Computed values

Calculations on orthorhombic SrAsF5 [Pbcm, #57] with HSE06 hybrid DFT yield a calculated bandgap energy of 6.84 eV.
With r2SCAN meta-GGA, we obtain for Ba2Sr5Zn [Pbam] a Drude plasma frequency of 1.52 eV, a root-mean-square Fermi velocity of 2.56 ×10⁵ m/s, a resistivity–mean free path product (ρλ) of 61.6 ×10⁻¹⁶ Ω m², a lowest free-carrier plasma energy of 1.03 eV, a maximum plasma frequency of 1.76 eV and a ρλ along the most favorable axis of 44.2 ×10⁻¹⁶ Ω m².
Calculations on orthorhombic CaLaZn4 [Immm, #71] with r2SCAN meta-GGA yield a Drude plasma frequency of 3.81 eV, a root-mean-square Fermi velocity of 4.16 ×10⁵ m/s, a resistivity–mean free path product (ρλ) of 16.0 ×10⁻¹⁶ Ω m², a lowest free-carrier plasma energy of 3.27 eV, a maximum plasma frequency of 4.23 eV and a ρλ along the most favorable axis of 14.1 ×10⁻¹⁶ Ω m².
With r²SCAN+rVV10, we obtain for triclinic PtSBr2 [P-1, #2] an E_form of -0.28 eV per atom.
Calculations on the 193Ir Mössbauer effect in rhombohedral SrLa2Ir [R-3m, #166] with r2SCAN meta-GGA yield a δIS (Ir, rel. to Ir metal) of 3.77 mm/s.
Calculations on EuCr(PO4)2 [C2/c] with r²SCAN+U yield a Drude plasma frequency of 0.55 eV, a root-mean-square Fermi velocity of 0.51 ×10⁵ m/s, a resistivity–mean free path product (ρλ) of 109 ×10⁻¹⁶ Ω m², a lowest free-carrier plasma energy of 0.23 eV, a maximum plasma frequency of 0.69 eV and a ρλ along the most favorable axis of 75.8 ×10⁻¹⁶ Ω m².
With r²SCAN+SOC, we obtain for TlAl(CO3)2 [R-3] a SOC-corrected r2SCAN band gap of 4.24 eV.
With r2SCAN meta-GGA, we obtain for Zr2RuPd [P4/mmm] a spectral extent of optical hyperbolicity of 0.00 eV and an avg. Im ε_inter for λ from 800 to 2500 nm of 32.
Calculations on triclinic Ag2BiAuCl6 [P1, #1] with r²SCAN+rVV10 yield an E_form of -0.78 eV per atom.
Calculations on CaMgPd2 [P4/mmm] with r2SCAN meta-GGA yield an E_form of -0.65 eV per atom.
Calculations on black P [Cmce] with r²SCAN+rVV10 yield an average net Bader charge per P atom of 0.00 e.
Calculations on emplectite BiCuS2 with r²SCAN+rVV10 yield a hole mass along the a-axis of 1.8 m_e, a hole mass along the b-axis of 2.1 m_e and a hole eff. mass (c direction) of 3.8 m_e.
Calculations on MgAu2Zn [P4/mmm] with r2SCAN meta-GGA yield a Drude plasma frequency of 8.82 eV, a root-mean-square Fermi velocity of 14.1 ×10⁵ m/s, a resistivity–mean free path product (ρλ) of 9.13 ×10⁻¹⁶ Ω m², a lowest free-carrier plasma energy of 8.72 eV, a maximum plasma frequency of 8.87 eV and a ρλ along the most favorable axis of 8.98 ×10⁻¹⁶ Ω m².
With r2SCAN meta-GGA, we obtain for tetragonal Ba2Rh3InSn4 [P-4m2, #115] an electronic density of states N(EF) with SO coupling of 0.69 per eV per atom.
Calculations on triclinic C16H38N4O4 [P-1, #2] with r²SCAN+rVV10 shifted to the HSE06 gap yield a photon energy at which the direct absorption coefficient reaches 1 μm⁻¹ of 7.16 eV, a calculated offset of the absorption onset above the band gap of 0.02 eV, a photon energy at which the direct absorption coefficient reaches 10 μm⁻¹ of 7.40 eV, an absorption coefficient at 589 nm from direct transitions of 0.00 per μm and a limiting efficiency of a 0.5-micrometre-thick solar cell based on the direct absorption spectrum of 0.0 %.
Calculations on tetragonal MgRuSbO6 [P42nm, #102] with r2SCAN meta-GGA yield a largest magnetic moment from the spin density integrated over an atomic sphere of 1.56 μB and an E(best non-AM order) − E(best AM order) of -13 meV per magnetic atom.
With r2SCAN meta-GGA, we obtain for VWFe2 [P4/mmm] a closest V–Fe contact distance of 2.53 Å and a closest W–Fe contact distance of 2.63 Å.
With r2SCAN meta-GGA, we obtain for monoclinic PdP2O7 [P21/c, #14] an average QTAIM atomic volume of Pd of 10.7 Å3, an average QTAIM atomic volume of P of 2.9 Å3 and an average QTAIM atomic volume of O of 14.6 Å3.
Calculations on monoclinic InGeF7 [P21, #4] with r2SCAN meta-GGA yield a magnitude of the Ge quadrupole coupling constant of 27.2 MHz and a highest nuclear quadrupole resonance frequency of germanium of 4.52 MHz.
Calculations on monoclinic AcBiO4 [P21/c, #14] with r2SCAN meta-GGA yield a calculated min. direct gap (incl. SOC) of 1.10 eV.
Calculations on orthorhombic MgIrGa4 [Pmma, #51] with r2SCAN meta-GGA yield an imaginary dielectric function ε2 (interband only) at 0.5 eV of 30, an imaginary dielectric function ε2 (interband only) at 0.75 eV of 24, an imaginary dielectric function ε2 (interband only) at 1 eV of 16, an imaginary dielectric function ε2 (interband only) at 1.25 eV of 22, an imaginary dielectric function ε2 (interband only) at 1.5 eV of 26 and an imaginary dielectric function ε2 (interband only) at 2 eV of 31.
Calculations on Ca2SbS [R-3m] with r²SCAN+rVV10 yield a volume of 26.7 Å3/atom.
With r2SCAN meta-GGA, we obtain for tetragonal Ca2RhPd [P4/mmm, #123] an unscreened free-electron (Drude) plasma energy of 5.20 eV, a smallest principal Drude plasma energy ħω_p of 4.81 eV, an energy of the lowest plasmon mode of 9.87 eV, a −ε1/ε2 at 633 nm of 0.93, a solar absorptivity of the opaque material of 33 % and a daylight transmittance of a 10 nm film of 43 %.
With r2SCAN meta-GGA, we obtain for monoclinic La2RhAuZn [P21/m, #11] a closest Rh–Zn contact distance of 2.55 Å, a closest Au–Zn contact distance of 2.73 Å and a closest La–Rh contact distance of 2.85 Å.
Calculations on La4Y15Sc [P4/mmm] with r2SCAN meta-GGA yield an average net Bader charge per La atom of -0.07 e, an average net Bader charge per Y atom of 0.08 e and an average net Bader charge per Sc atom of -0.81 e.
Calculations on rhombohedral Ti7Co6 [R-3m, #166] with r2SCAN meta-GGA yield a net magnetization of 0.00 μB per atom.
Calculations on cubic Ag3(SeO4)F [P-43m, #215] with HSE06 hybrid DFT yield a calculated direct gap Eg^dir of 2.94 eV and a calculated energy gap including spin-orbit interaction of 1.97 eV.
Calculations on orthorhombic Cu2Au8Ge [Immm, #71] with r2SCAN meta-GGA yield an imaginary dielectric function ε2 (interband only) at 0.5 eV of 79, an imaginary dielectric function ε2 (interband only) at 0.75 eV of 54, an imaginary dielectric function ε2 (interband only) at 1 eV of 46, an imaginary dielectric function ε2 (interband only) at 1.25 eV of 37, an imaginary dielectric function ε2 (interband only) at 1.5 eV of 24 and an imaginary dielectric function ε2 (interband only) at 2 eV of 14.
With r2SCAN meta-GGA, we obtain for Ag2ZnSnS4 [I-42m] a VB1–VB2 splitting of 0.00 eV.
Calculations on trigonal ordered Cs1.5Na0.5WO4 [P-3m1, #164] with r²SCAN shifted to the HSE06 gap yield a long-wavelength refractive index of 1.74, an ion-clamped dielectric constant of 3.04, a n at 589 nm of 1.77, a birefringence in the long-wavelength limit of 0.024, a birefringence Δn at 589 nm of 0.026 and an Abbe no. of 43.
Calculations on tetragonal CuInSiSe4 [I-4, #82] with r²SCAN+rVV10 yield a ratio of bulk modulus to shear modulus of 2.02, a longitudinal wave speed cL of 3.73 km/s, a S-wave velocity VS of 2.04 km/s, an average elastic wave velocity vm of 2.27 km/s, a Debye temperature (ΘD) of 233 K and a lower limit of lattice thermal conductivity of 0.51 W m-1 K-1.
With r2SCAN meta-GGA, we obtain for monoclinic Y4IrSeS2 [P2/m, #10] an average net Bader charge per Y atom of 1.77 e, an average net Bader charge per Ir atom of -2.41 e, an average net Bader charge per Se atom of -1.52 e and an average net Bader charge per S atom of -1.58 e.